compound	space group	system	experiment	functional	remark	result
LaNiSc2(110) surface	P4/mmm	6.9 Å film	-	HSE06	-	WF 3.03 eV
MgY2Ga2	P4/mbm	(100) surface, 3.7 Å film	-	HSE06	-	WF 3.04 eV
As2PSbSi2Zn2	C2	-	-	HSE06	-	direction-averaged hole mass m_h (harmonic mean) 0.198 m_e; energy relative to the composition-weighted average of Zn2Si2PAs3 and Zn2Si2PSb3 in their C2 forms 11.80 meV/atom
Ni12Ti	I4/mmm	Al-on-Ni substitution (12-fold site), 1 in 24	-	r2SCAN	-	cell length a 7.989 angstrom; unit-cell parameter c 4.605 angstrom; average distance from the impurity site to the 12 nearest atoms 2.541 angstrom; volume change per atom 0.836 %
CdHgTe4Zn2	Amm2	neutral Cd antisite on the Hg site, 32-atom cell, from the pure elements	-	r2SCAN	-	formation enthalpy -0.74 eV
AlCuFe(100) surface	P4/nmm	4.4 Å film	-	SCAN+rVV10	-	density of states N(E) averaged over approximately E_F ± 0.2 eV 0.537 states/eV per atom; DOS spin polarization near E_F -32.16 %; highest spin moment of any atom 3.006 Bohr magnetons
CsI3Mg	P6_3/mmc	-	-	HSE06	-	cell length a 8.354 angstrom; unit-cell parameter c 7.069 angstrom; density 4.181 g cm⁻³; mean nearest-neighbour (NN) spacing 3.171 angstrom; minimum atomic pair distance r_min 2.919 angstrom
CSeSnZn	I2_12_12_1	As-on-Se substitution, 25% As	-	r2SCAN	-	cell length a 5.203 angstrom; lattice constant b 5.261 angstrom; unit-cell parameter c 11.29 angstrom; average distance from the impurity site to the 4 nearest atoms 2.547 angstrom; volume change per atom -0.606 %
Co4InMn	F-43m	neutral Mn vacancy, 24-atom cell	-	r2SCAN	-	density of states N(E) averaged over approximately E_F ± 0.4 eV 0.831 states/eV per atom; DOS spin polarization near E_F -58.76 %; total spin magnetic moment of the cell 39.78 Bohr magnetons; highest spin moment of any atom 3.854 Bohr magnetons
Au4Ti	I4/m	-	-	MS1	doubtful: the average over energy may be far from the value at the Fermi level itself, and can even change the other way	density of states N(E) averaged over approximately E_F ± 0.4 eV 0.645 states/eV per atom
Ag2Cr2O7	P-1	Pb-on-Ag substitution (5-fold site), 1 in 8	-	PBEsol	-	total spin magnetic moment of the cell 1 Bohr magnetons; highest spin moment of any atom 0.200 Bohr magnetons
CsF6HgSc	P312	neutral native F interstitial, 27-atom cell	-	PBEsol	-	total spin magnetic moment of the cell 1 Bohr magnetons; highest spin moment of any atom 0.240 Bohr magnetons
InO4Ta	I4_1md	neutral O vacancy (next to 2 In and 1 Ta), 24-atom cell	-	r2SCAN	-	mean radial displacement of the defect's first coordination shell (positive outward) -0.198 angstrom; maximum host-atom displacement Δr_max 0.612 angstrom
MoO6Sr3	R-3	-	-	r2SCAN	-	theoretical widest gap in the density of states around E_F 2.909 eV; theoretical E_LUMO − E_HOMO 2.909 eV
BaGe3Ir	I4mm	Si-on-Ge substitution (4-fold site), 1 in 15	-	r2SCAN	-	density of states N(E) averaged over approximately E_F ± 0.4 eV 0.379 states/eV per atom
α-O3U	P-3m1	-	O3U (phase not stated): formation enthalpy = -302 kcal/mol (298 K)	MACE-MPA-0+D3(BJ) (machine-learned potential)	-	formation enthalpy -3.11 eV atom⁻¹
GeSb4SnTe8	C2/m	nanosheet, 2 layers	-	r²SCAN+rVV10	-	mean nearest-neighbour (NN) spacing 3.001 angstrom; vertical distance between the top and bottom atoms 24.86 angstrom; mean interlayer d-spacing 13.91 angstrom
As3NbP3Ta5	P3m1	neutral O in an interstitial position, 36-atom cell	-	PBEsol	-	density of states N(E) averaged over approximately E_F ± 0.4 eV 0.177 states/eV per atom
SiTa2	I4/mcm	Be-on-Si substitution, 25% Be	-	HSE06	-	density of states N(E) averaged over approximately E_F ± 0.4 eV 0.358 states/eV per atom
AsAu2Cs4P	Amm2	-	-	r2SCAN	-	transverse sound velocity v_t of the polycrystalline aggregate 1.014 km s⁻¹; Debye temperature derived from elastic moduli 102.6 K
1T-NbSe2	P-3m1	Ni-on-Nb substitution, 11.1% Ni	-	HSE06	-	density of states N(E) averaged over approximately E_F ± 0.4 eV 0.388 states/eV per atom
CuMnS4Zr	Imma	neutral Cu antisite on the Zr site, 28-atom cell	-	r2SCAN	-	mean radial displacement of the defect's first coordination shell (positive outward) -0.088 angstrom; maximum host-atom displacement Δr_max 0.129 angstrom
Al2AsP	P1	Sb-on-As substitution (site 4 of 4), 1 in 8	-	r2SCAN	-	cell length a 3.955 angstrom; lattice constant b 6.851 angstrom; unit-cell parameter c 13.59 angstrom; average distance from the impurity site to the 4 nearest atoms 2.576 angstrom; volume change per atom 1.700 %
Pd3Rh	Pm-3m	neutral C in an interstitial position, 32-atom cell	-	SCAN+rVV10	-	density of states N(E) averaged over approximately E_F ± 0.4 eV 1.477 states/eV per atom
Ge2Sn(101) surface	I4_1/amd	8.2 Å film, hydrogen-capped	-	PBEsol	-	electron affinity χ 4.16 eV
Ag3AuIn4O8	R-3m	-	-	HSE06	-	average electron effective mass 0.44 m_e
GeIrLa	P2_13	-	-	r2SCAN	-	volume 23.0 A^3/atom
Cd7S4Se3	R3	P substituting for S (site 1 of 2), 1 in 8	-	LDA	doubtful	total spin magnetic moment of the cell 0.000 Bohr magnetons; highest spin moment of any atom 0.000 Bohr magnetons
HfSe2Te4Zr2	P1	As-on-Te substitution (site 1 of 4), 1 in 16	-	r²SCAN+D3(BJ)	-	energy of substitution 0.79 eV
HgZn2S3	Imm2	(100) surface, 7.8 Å film	-	r2SCAN	-	theoretical bandgap energy 2.06 eV
Ag9Cu(110) surface	P4/m	13.5 Å film	-	HISS	-	density of states N(E) averaged over approximately E_F ± 0.2 eV 0.239 states/eV per atom
Fr2Ni3Te4(110) surface	Fmmm	11.4 Å film	-	PBEsol	-	specific surface energy 0.56 J/m²